Q: What does r2SCAN+rVV10 give for a nanosheet of indium monosulfide (two monolayers stacked with a 180° twist, sulfur above sulfur)?
A: The ionization energy is 6.48 eV.